DFT results

1. W2SeO9 (P4/mmm), at 3 GPa: DFT-PBE (remark: doubtful) near-Fermi-level density of states (DOS, window half-width ≈ 0.4 eV) 0.295 states/eV per atom
2. B2 WMo (Pm-3m): PBE+rVV10L near-Fermi-level density of states (DOS, window half-width ≈ 0.4 eV) 0.540 states/eV per atom
3. trigonal NbHfSi₂C₄ (P3m1, no. 156), uniaxial [0001] strain of +1.5%: optB88-vdW near-Fermi-level density of states (DOS, window half-width ≈ 0.4 eV) 0.277 states/eV per atom, total energy per atom referenced to zero strain 2.342 meV per atom, uniaxial normal stress (compression negative) 3.841 GPa
4. trigonal SnIn₆AlZr₁₀ (P3̄1m, no. 162), lattice fixed to that of Zr₁₀AlPb₆Sn: AM05 near-Fermi-level density of states (DOS, window half-width ≈ 0.4 eV) 0.997 states/eV per atom
5. monoclinic ordered TaS₀.₇₅Se₁.₂₅ (Pm, no. 6), (001) plane strained biaxially by +0.5%: PBE+D3(BJ) (remark: doubtful) near-Fermi-level density of states (DOS, window half-width ≈ 0.4 eV) 0.621 states/eV per atom
6. monoclinic ZrHf₅N₆ (C2/m, no. 12), (001) plane strained biaxially by -3%: DFT-PBEsol near-Fermi-level density of states (DOS, window half-width ≈ 0.4 eV) 0.283 states/eV per atom, total energy per atom referenced to zero strain 33.56 meV per atom, mean in-plane stress σ∥ (positive = tensile) -15.81 GPa
7. orthorhombic Nb₃ZrO₈ (Pmm2, no. 25): DFT-PBEsol (remark: doubtful: a missing or small moment may come from starting with too little spin, or none) near-Fermi-level density of states (DOS, window half-width ≈ 0.4 eV) 0.272 states/eV per atom
8. trigonal In₃N₂Sb (P3m1, no. 156): DFT (LDA) near-Fermi-level density of states (DOS, window half-width ≈ 0.4 eV) 0.239 states/eV per atom
9. VZr (Pm-3m), -1.2% uniaxial strain along [001]: PBE+rVV10L near-Fermi-level density of states (DOS, window half-width ≈ 0.4 eV) 1.153 states/eV per atom, maximum site-projected spin moment 1.932 μ_B, total energy per atom referenced to zero strain 0.766 meV per atom, uniaxial normal stress (compression negative) -0.995 GPa
10. orthorhombic CrV₃O₈ (Cmmm, no. 65), (001) plane strained biaxially by +1%: DFT-PBEsol near-Fermi-level density of states (DOS, window half-width ≈ 0.4 eV) 0.464 states/eV per atom, electron spin polarization in an energy window around EF 60.69 %, maximum site-projected spin moment 2.000 μ_B, total energy per atom referenced to zero strain 2.402 meV per atom, mean in-plane stress σ∥ (positive = tensile) 3.972 GPa
11. orthorhombic Ru₃TiO₈ (Immm, no. 71), under biaxial strain of +1.6% in the (001) plane, other dimensions fixed: DFT-PBE near-Fermi-level density of states (DOS, window half-width ≈ 0.4 eV) 0.676 states/eV per atom, total energy per atom referenced to zero strain 9.206 meV per atom, mean in-plane stress σ∥ (positive = tensile) 8.644 GPa
12. trigonal Ta₃WSe₂Te₆ (P3m1, no. 156): LDA (VWN) (remark: doubtful) near-Fermi-level density of states (DOS, window half-width ≈ 0.4 eV) 0.631 states/eV per atom
13. hexagonal HgLiC₁₂ (P6/mmm, no. 191), lattice fixed to that of LiZnC₁₂: GFN1-xTB (tight binding) near-Fermi-level density of states (DOS, window half-width ≈ 0.4 eV) 0.104 states/eV per atom
14. monoclinic ordered TiGe₀.₂₅Si₁.₇₅ (C2, no. 5): rSCAN near-Fermi-level density of states (DOS, window half-width ≈ 0.4 eV) 0.340 states/eV per atom
15. orthorhombic MoW₂TaS₈ (Pmm2, no. 25), uniaxial [100] strain of -1%: r²SCAN+rVV10 near-Fermi-level density of states (DOS, window half-width ≈ 0.4 eV) 0.248 states/eV per atom, total energy per atom referenced to zero strain 1.361 meV per atom, uniaxial normal stress (compression negative) -2.304 GPa
16. monoclinic MoTiZr₂Se₈ (P2/m, no. 10), uniaxial [010] strain of -4.5%: SCAN (remark: doubtful: the average over energy may be far from the value at the Fermi level itself, and can even change the other way) near-Fermi-level density of states (DOS, window half-width ≈ 0.4 eV) 0.422 states/eV per atom